Computed values

When the gas-phase reaction Rh(hfac)(CO)2 + HCOOH → Rh(HCOO)(CO)2 + Hhfac (Hhfac: hexafluoroacetylacetone (enol), hfac: hexafluoroacetylacetonate) is calculated with ωB97X-D3(BJ), the Rh-O distance (reacting bond in the first reactant) is 2.05 Å, the Rh-O Mayer bond order (reacting bond in the first reactant) is 0.74, the Hirshfeld charge on the Rh in the first reactant is 0.25 e, the H-O distance (reacting bond in the second reactant) is 0.97 Å and the H-O Mayer bond order (reacting bond in the second reactant) is 0.95.

We ran ωB97X-D3(BJ) on the product complex of the gas-phase ligand exchange Rh(C2H4)2(acac) + SiH2Cl2 → Rh(C2H4)2Cl + SiH2ClOC(CH3)(CHC(CH3)(O)) (singlet; acac: acetylacetonate) and found that its Rh-O distance (bond that the reaction breaks) is 3.40 Å, its Rh-O Mayer bond order (bond that the reaction breaks) is 0.00, its Si-Cl distance (bond that the reaction breaks) is 3.32 Å, its Si-Cl Mayer bond order (bond that the reaction breaks) is 0.07, its Rh-Cl distance (bond that the reaction forms) is 2.35 Å and its Rh-Cl Mayer bond order (bond that the reaction forms) is 0.66.